DFT-HSE06 gives a neutral Cu-on-Ir antisite defect (CuIr) in IrCu<sub>7</sub> (space group Fm-3m, no. 225) (32-atom cell, Cu-rich) (remark: doubtful: it includes the strain energy of another functional's geometry) a formation energy of -0.06 eV.
DFT-r2SCAN gives a neutral S-site vacancy (VS) (site 1 of 3) in a sheet of Bi<sub>5</sub>SbS<sub>3</sub>Te<sub>6</sub> (30-atom cell, from the pure elements) (remark: doubtful: the cells may differ in a second way, such as a distortion that only some of them made, so their differences needn't come from the stated change) a formation energy of 1.51 eV.
DFT-HSE06 predicts that a neutral Sc-site vacancy (VSc) (site 2 of 2) in LiSc<sub>2</sub>TaO<sub>6</sub> (space group R3, no. 146) (70-atom cell, from the pure elements) has a formation energy of 14.51 eV.
DFT-PBEsol predicts that a neutral Pt-site vacancy (VPt) in Sr<sub>2</sub>PtH<sub>4</sub> (space group I4/mmm, no. 139) (35-atom cell, from the pure elements) has a formation energy of 1.97 eV.
SCAN+rVV10 predicts that a neutral Ge-site vacancy (VGe) (site 3 of 7) in ordered Ge<sub>3.5</sub>Si<sub>3.5</sub>C (space group Cm, no. 8) (32-atom cell, from the pure elements) (remark: doubtful: it includes the strain energy of another functional's geometry) has a formation energy of 1.84 eV.
DFT-PBEsol gives a neutral Ca-on-Bi antisite defect (CaBi) (next to 6 Bi, 4 Ca and 2 In) in Ca<sub>2</sub>InBi<sub>5</sub> (space group I4/mmm, no. 139) (32-atom cell, from the pure elements) a formation energy of -0.66 eV.
optB88-vdW predicts that a neutral native Nb interstitial (Nb<sub>i</sub>) in NbAgIn<sub>2</sub> (space group P4/mmm, no. 123) (32-atom cell, from the pure elements) (remark: doubtful: it includes the strain energy of another functional's geometry) has a formation energy of 5.19 eV.
DFT-PBEsol gives a neutral Fe-on-Ni antisite defect (FeNi) (site 3 of 5) in FeNi<sub>5</sub> (space group Amm2, no. 38) (36-atom cell, Fe-rich) a formation energy of -0.14 eV.
DFT-HSE06 predicts that a neutral Al-on-Pd antisite defect (AlPd) (4-fold site) in La<sub>2</sub>Pd<sub>3</sub>CuAl<sub>4</sub> (space group P-4m2, no. 115) (30-atom cell, from the pure elements) (remark: doubtful: it includes the strain energy of another functional's geometry) has a formation energy of 0.92 eV.
DFT (LDA) predicts that a neutral tellurium antisite on the silicon site (TeSi) in monoclinic Y₄SiPTe₂ (space group P2/m) (32-atom supercell, elemental reference states) (remark: doubtful: it includes the strain energy of another functional's geometry) has a formation energy of -1.43 eV.
SevenNet-l3i5 (machine-learned potential) predicts that a neutral Hf-site vacancy (VHf) (6-fold site) in ScHf<sub>5</sub>Si<sub>4</sub> (space group P4/m, no. 83) (40-atom cell, from the pure elements) has a formation energy of 3.30 eV.
BEEF-vdW predicts that neutral interstitial O (O<sub>i</sub>) in KAgSiF<sub>6</sub> (space group P312, no. 149) (27-atom cell, from the pure elements) has a formation energy of 1.94 eV.
DFT-HSE06 predicts that a neutral As vacancy (site 2 of 2) in Rb2Cd5As4 (space group Cmcm) (44-atom cell, from the pure elements) has a formation energy of 2.42 eV.
SCAN+rVV10 gives a neutral Ag-on-Ni antisite (4-fold site) in AgNi5Te8 (space group I-4m2) (28-atom cell, from the pure elements) (remark: doubtful: it includes the strain energy of another functional's geometry) a formation energy of -0.06 eV.
PET-MAD-S 1.6 (machine-learned potential) gives a neutral P-site vacancy (VP) (next to 2 Mo, 1 Nb and 3 Ta) in TaNbMoP<sub>3</sub> (space group Cm, no. 8) (36-atom cell, from the pure elements) a formation energy of 3.46 eV.
rMS-RPBEl gives a neutral Mg vacancy (site 2 of 5) in Mg15Mn (space group P-6m2) (48-atom cell, Mg-rich) (remark: doubtful: it includes the strain energy of another functional's geometry) a formation energy of 0.70 eV.
r2SCAN-L predicts that a neutral Cu-on-Ni antisite defect (CuNi) (site 2 of 4) in RhNi<sub>4</sub>CuAl<sub>6</sub> (space group Amm2, no. 38) (24-atom cell, from the pure elements) (remark: doubtful: it includes the strain energy of another functional's geometry) has a formation energy of 0.89 eV.
PET-MAD-S 1.6 (machine-learned potential) gives a neutral Mo-on-Al antisite defect (MoAl) (next to 8 Al, 2 Nb and 2 Ti) in TiNbMo<sub>2</sub>Al<sub>12</sub> (space group I4/mmm, no. 139) (32-atom cell, from the pure elements) a formation energy of 1.62 eV.
DFT-PBEsol predicts that a neutral Co-site vacancy (VCo) in MoCoGa (space group I4mm, no. 107) (27-atom cell, from the pure elements) has a formation energy of 1.28 eV.
MACE-MPA-0 (machine-learned potential) predicts that a neutral Co-site vacancy (VCo) in Ti<sub>5</sub>Mn<sub>4</sub>Co (space group P4/mmm, no. 123) (40-atom cell, from the pure elements) has a formation energy of 1.89 eV.
PET-OMat-S (machine-learned potential) predicts that a neutral Sc-on-Ru antisite in Sc3RuAl2 (space group P4/mmm) (24-atom cell, from the pure elements) has a formation energy of 2.24 eV.
DFT-r2SCAN predicts that a neutral Ta vacancy in TaNb2Si2 (space group P4/mbm) (30-atom cell, from the pure elements) has a formation energy of 2.20 eV.
DFT-PBEsol gives neutral interstitial H (H<sub>i</sub>) in PuO<sub>2</sub> (space group Fm-3m, no. 225) (24-atom cell, O-rich) a formation energy of 1.20 eV.
rVV10 gives a neutral Te-on-Se antisite in Mo2S2SeTe (space group R3m) (24-atom cell, from the pure elements) a formation energy of 0.68 eV.
DFT-HSE06 gives a neutral Sr-site vacancy (VSr) (site 1 of 2) in Sr<sub>8</sub>AuAs<sub>5</sub> (space group I-4, no. 82) (28-atom cell, from the pure elements) (remark: doubtful: it includes the strain energy of another functional's geometry) a formation energy of 4.05 eV.
DFT-r2SCAN predicts that a neutral Si-on-C antisite defect (SiC) (next to 4 Si) in TiSi<sub>2</sub>C<sub>3</sub> (space group P3m1, no. 156) (54-atom cell, from the pure elements) has a formation energy of 2.87 eV.
DFT-r2SCAN gives a neutral Pd-site vacancy (VPd) (site 1 of 5) in Pd<sub>12</sub>Sn<sub>3</sub>Bi (space group P4/mmm, no. 123) (32-atom cell, from the pure elements) a formation energy of 1.33 eV.
DFT-HSE06 predicts that a neutral Ge vacancy in Y4GeSnSe2 (space group I-4m2) (32-atom cell, from the pure elements) (remark: doubtful: it includes the strain energy of another functional's geometry) has a formation energy of 2.58 eV.
DFT-PBEsol gives a neutral Cu-site vacancy (VCu) in Zr<sub>2</sub>CuS<sub>4</sub> (space group I4<sub>1</sub>/amd, no. 141) (28-atom cell, from the pure elements) a formation energy of 0.19 eV.
PET-MAD-S 1.6 (machine-learned potential) predicts that a neutral In-on-Au antisite (next to 2 Au, 2 In and 4 Sb) in InAu2Sb (space group Pm) (32-atom cell, from the pure elements) (remark: doubtful: it relaxed to a cell whose proportions differ from the given one's by over 8%) has a formation energy of 0.23 eV.
DFT-PBEsol gives a neutral Pt-on-Cr antisite defect (PtCr) in CrPt (space group P4/mmm, no. 123) (32-atom cell, Cr-rich) (remark: not the ground state; doubtful: the cells may be in different spin or electronic states, so their differences needn't come from the stated change) a formation energy of -3.64 eV.
PET-OMat-S (machine-learned potential) predicts that a neutral La-on-Ti antisite in LaTi2Rh2 (space group I4/mmm) (25-atom cell, from the pure elements) has a formation energy of 1.36 eV.